First-principles data

Q: What does r2SCAN meta-GGA give for S5 Th4 Y1 (I4/m)?
A: The computed band gap is 0.00 eV.

Task: estimate the HSE06 hybrid DFT result for Ag1 Cu1 Se1 (Cmcm).
Answer: computed band gap 0.68 eV